Simulation summary

With r²SCAN, we obtain for iron boride (FeB2) (Pnma, No. 62) a lattice thermal conductivity along the most conductive direction at 300 K (BTE, r2SCAN) of 57.00 W m⁻¹ K⁻¹ and a r2SCAN gain in phonon thermal conductivity at 300 K with all elements monoisotopic of 5.24 %.
With r²SCAN, we obtain for monazite-type YPO4 a lattice thermal conductivity along the most conductive direction at 300 K (BTE, r2SCAN) of 3.97 W m⁻¹ K⁻¹.
Calculations on zinc indium aluminum sulfide (ZnInAlS4) (I-4, No. 82) with r2SCAN+rVV10 yield a lattice thermal conductivity along the most conductive direction at 300 K (BTE, r2SCAN) of 10.43 W m⁻¹ K⁻¹.
With r²SCAN, we obtain for Y2TeS2 (Immm) a lattice thermal conductivity along the most conductive direction at 300 K (BTE, r2SCAN) of 6.10 W m⁻¹ K⁻¹.
Calculations on K3SbS4 (Cmc21, No. 36) with r2SCAN+rVV10 yield a lattice thermal conductivity along the most conductive direction at 300 K (BTE, r2SCAN) of 0.48 W m⁻¹ K⁻¹ and an isotope effect P = κ_pure/κ_nat − 1 on the lattice thermal conductivity at 300 K in vdW-corrected r2SCAN of 0.64 %.
With r²SCAN, we obtain for the Pd-Ag-Sn compound Pd6Ag3Sn (P2/m, No. 10) (temperature: 300) (remark: without scattering by electrons; metallic, and in good metals electrons carry most of the heat; the lattice part leaves out scattering by electrons, so may be too high) a lattice thermal conductivity along the most conductive direction at 300 K (BTE, r2SCAN) of 3.86 W m⁻¹ K⁻¹, a direction-averaged phonon thermal conductivity of the isotopically pure crystal at 300 K from the Boltzmann transport equation with r2SCAN of 3.60 W m⁻¹ K⁻¹, a r2SCAN phonon thermal conductivity in the a direction at 300 K from Boltzmann transport theory of 3.37 W m⁻¹ K⁻¹, a lattice thermal conductivity along the b axis at 300 K (BTE, r2SCAN) of 3.86 W m⁻¹ K⁻¹ and a lattice thermal conductivity along the c axis at 300 K (BTE, r2SCAN) of 3.49 W m⁻¹ K⁻¹.
Calculations on ZnGeAsP (Cc) (temperature: 300) with r²SCAN yield a lattice thermal conductivity along the most conductive direction at 300 K (BTE, r2SCAN) of 23.76 W m⁻¹ K⁻¹, a direction-averaged phonon thermal conductivity of the isotopically pure crystal at 300 K from the Boltzmann transport equation with r2SCAN of 22.89 W m⁻¹ K⁻¹, a τ_4ph⁻¹/τ_tot⁻¹ for heat-carrying modes (r2SCAN-BTE, T = 300 K) of 7.0 %, a Λ at κ_cum/κL = 0.5 (r2SCAN phonon BTE, 300 K) of 246.1 nm, a r2SCAN phonon thermal conductivity in the a direction at 300 K from Boltzmann transport theory of 21.99 W m⁻¹ K⁻¹ and a lattice thermal conductivity along the b axis at 300 K (BTE, r2SCAN) of 20.92 W m⁻¹ K⁻¹.
Calculations on delafossite CuScO2 (R-3m, No. 166) with r²SCAN yield a lattice thermal conductivity along the most conductive direction at 300 K (BTE, r2SCAN) of 29.78 W m⁻¹ K⁻¹.